First-principles data

We ran DFT-PBEsol on a monoclinic HfSnO4(010) slab (P21/c) (thickness t = 9.6 Å) and found that its EA is 5.4 eV.